First-principles data

Within r2SCAN ΔSCF on r2SCAN+rVV10 geometries, a C atom (in CH3; bonded to 3 H, and to Si of the surface) of reacted GaMe3 (split into C2H6Ga (on O) and CH3 (on Si)) on amorphous SiO2 with 4.1 Si-CH3 per nm² (coverage 0.69 per nm²) (remark: not checked against measurements; one small patch, and a learned potential made the glass; other products may be lower) is found to have a ΔE$_B$(C 1s) relative to gas-phase TMGa (C bound to 3 H and Ga) of -0.30 eV, an initial-state part of the C 1s shift (relative to C bonded to 3 H and Ga in gaseous GaMe3) of 0.39 eV and a final-state (screening) part of the C 1s shift (relative to C bonded to 3 H and Ga in gaseous GaMe3) of -0.69 eV.